Simulation summary

GaIn5P2Sb4 [Cm] ((001)-plane biaxial strain: -2%) was studied in GGA-PBE, where its energy relative to the unstrained cell equals 7.533 meV/atom and its mean in-plane stress, positive in tension equals -1.939 GPa.
SiO2 [P6522] (-0.75% uniaxial strain along [0001]) was studied in GGA-PBE, where its energy relative to the unstrained cell equals 0.276 meV/atom and its uniaxial stress, positive in tension equals -0.634 GPa.
Within PET-OMat-S (machine-learned potential), C5Ta3W2 [R-3m] ([1-100]–[11-20] shear strain: +3.6%) is found to have an energy relative to the unstrained cell of 7.462 meV/atom and a shear stress of 5.987 GPa.
cubic BaO3Ru ([110]–[001] shear strain: +1.5%) was studied in MACE-MPA-0 (machine-learned potential), where its energy relative to the unstrained cell equals 0.698 meV/atom and its shear stress equals 1.116 GPa.
Within PBEsol+D3(BJ), zinc-blende SZn (+1.5% biaxial strain in (110), no Poisson relaxation) is found to have an energy relative to the unstrained cell of 5.188 meV/atom and a mean in-plane stress, positive in tension of 2.629 GPa.
Ti2V2Mn2FeCo [P4mm] (+1% uniaxial strain along [001]) was studied in SevenNet-0 (machine-learned potential), where its energy relative to the unstrained cell equals 0.639 meV/atom and its uniaxial stress, positive in tension equals 1.644 GPa.
ordered Zr0.5Ti0.5O2 [Pmn2_1] ((010)-plane biaxial strain: -1.6%) was studied in GGA-PBEsol, where its energy relative to the unstrained cell equals 4.449 meV/atom and its mean in-plane stress, positive in tension equals -2.182 GPa.
Within PET-MAD-S 1.6 (machine-learned potential), CHf3N2 [P6_322] ((0001)-plane biaxial strain: +0.8%) is found to have an energy relative to the unstrained cell of 2.525 meV/atom and a mean in-plane stress, positive in tension of 4.197 GPa.
Within PBE0, pre-perovskite O3PbTi [I4/m] (-2.25% biaxial strain in (110), no Poisson relaxation) (remark: doubtful: it includes the strain energy of another functional's geometry) is found to have an energy relative to the unstrained cell of 0.327 meV/atom.
Within GGA-PBE, N2NbZr [P4/mmm] ((001)-plane biaxial strain: +1.2%) (remark: doubtful) is found to have an energy relative to the unstrained cell of 5.972 meV/atom.
zinc-blende GaAs [F-43m] (+3% uniaxial strain along [110], other dimensions held) was studied in GFN1-xTB (tight binding), where its energy relative to the unstrained cell equals 6.323 meV/atom and its uniaxial stress, positive in tension equals 2.718 GPa.
tetradymite-type Sb2SeTe2 (+2% biaxial strain in (0001), no Poisson relaxation) was studied in LDA, where its energy relative to the unstrained cell equals 7.875 meV/atom and its mean in-plane stress, positive in tension equals 2.073 GPa.
Within PET-MAD-S 1.6 (machine-learned potential), HfTiNbN3 [Imm2] (+4.5% shear strain between [010] and [100]) is found to have an energy relative to the unstrained cell of 5.040 meV/atom and a shear stress of 3.347 GPa.
AlAsIn2P2 [P3m1] ((0001)-plane biaxial strain: -3%) was studied in SevenNet-0 (machine-learned potential), where its energy relative to the unstrained cell equals 16.81 meV/atom and its mean in-plane stress, positive in tension equals -3.639 GPa.
Within SevenNet-0+D3(BJ) (machine-learned potential), 2H-WSe2 [P63/mmc] (+4.5% shear strain between [1-100] and [0001]) is found to have an energy relative to the unstrained cell of 1.096 meV/atom and a shear stress of 0.345 GPa.
Within LDA, a 2D form of Cl6NiRu (+1% equibiaxial in-plane strain) is found to have an energy relative to the unstrained cell of 1.544 meV/atom and a mean in-plane stress, positive in tension of 0.664 N/m.
ordered In0.5Ga0.5N [P3m1] (uniaxial strain ε = +1.2% along [0001]) was studied in PET-OMAD-S+D3(BJ) (machine-learned potential), where its energy relative to the unstrained cell equals 1.587 meV/atom and its uniaxial stress, positive in tension equals 3.191 GPa.
BaFe2LaO6 [Fm-3m] (uniaxial strain ε = -3% along [111]) was studied in SevenNet-l3i5 (machine-learned potential), where its energy relative to the unstrained cell equals 7.062 meV/atom and its uniaxial stress, positive in tension equals -6.054 GPa.
Within GGA-PBE, ordered Sc0.75Al0.25N [R-3m] ((10-10)-plane biaxial strain: +0.75%) is found to have an energy relative to the unstrained cell of 1.700 meV/atom and a mean in-plane stress, positive in tension of 3.345 GPa.
AlBiCr2 [P2_1] (+3% biaxial strain in (001), no Poisson relaxation) was studied in LDA (remark: doubtful), where its energy relative to the unstrained cell equals 23.96 meV/atom.
Within AM05, a 2D form of OPb (-0.5% equibiaxial in-plane strain) is found to have an energy relative to the unstrained cell of 0.326 meV/atom and a mean in-plane stress, positive in tension of -0.257 N/m.
Within PET-OMAD-S (machine-learned potential), ordered Ba0.5Sr0.5ZrO3 [P4/mmm] (+2% biaxial strain in (001), no Poisson relaxation) is found to have an energy relative to the unstrained cell of 13.04 meV/atom and a mean in-plane stress, positive in tension of 6.894 GPa.
Within GGA-PBE, cubic BaZrO3 [Pm-3m] (+2% biaxial strain in the (111) plane) is found to have an energy relative to the unstrained cell of 10.44 meV/atom and a mean in-plane stress, positive in tension of 5.574 GPa.
Within PET-OMat-S (machine-learned potential), Al2FeO6Ru [R3] ((0001)-plane biaxial strain: +2.25%) is found to have an energy relative to the unstrained cell of 11.54 meV/atom and a mean in-plane stress, positive in tension of 8.140 GPa.